DFT results

formula; symmetry; system; theory; remark; static dielectric constant; lab value
VTl3O4; Imm2, no. 44; -0.75% uniaxial strain along [100]; r²SCAN; -; 20.6; -
ordered Ga0.8Al0.2P0.6As0.4; R3m, no. 160; -; PBEsol; doubtful; 13.1; -
SnGeHfO6; P312, no. 149; -; PBEsol; -; 18.7; -
SnHfCd2O6; R3, no. 146; +1.5% biaxial strain in the (0001) plane; PBEsol; -; 24.3; -
15R-SiC; R3m, no. 160; at 5 GPa; r²SCAN; -; 9.8; SiC (15R, R3m) at ambient pressure: static permittivity = 9.66 (in the basal plane, 300 K)
Au3Rb2KCs3Cl3; Cm, no. 8; -; PBEsol; -; 6.3; -
Cd4SnSe5; I-4, no. 82; -; PBEsol; -; 12.7; -
HfGeO4; I4_1/a, no. 88; -; PBEsol; -; 17.8; -